Simulation summary

rhombohedral Ca2LaNbO6 (R3, #146), point defect La_{Ca}, position 3a, x/a = 0, y/b = 0, z/c = 0; r2SCAN with HSE06 band edges; zero phonon line (hole capture at charge 0) 4.43 eV; relaxation energy (hole capture at charge 0) 0.75 eV; mean phonon energy (hole capture at charge 0) 80 meV; classical barrier to nonradiative capture (hole capture at charge 0) 4.51 eV; emission peak if radiative (hole capture at charge 0) 3.68 eV; emission width at 300 K (hole capture at charge 0) 0.60 eV
monoclinic Er3CoSi3(20-1) slab (C2/m, #12), terminated by Er over Er2Si; r²SCAN; surface energy 1.1 J/m²
wurtzite GaN, point defect C_{Ga}; HSE; transition level above valence band (+2/+1) 0.16 eV; transition level below conduction band (+2/+1) 3.04 eV
orthorhombic BaP4Te2 (Pnma, #62), point defect H_{i}; HSE (remark: further charges may be stable); transition level above valence band (+1/-1) 0.99 eV; transition level below conduction band (+1/-1) 0.71 eV